Calculated properties

With DFT-r2SCAN, we obtain for orthorhombic perovskite CaIrO$_{3}$ (element: Ir) a spread of ¹⁹³Ir Mössbauer isomer shifts between sites (max − min) of 0.00 mm/s.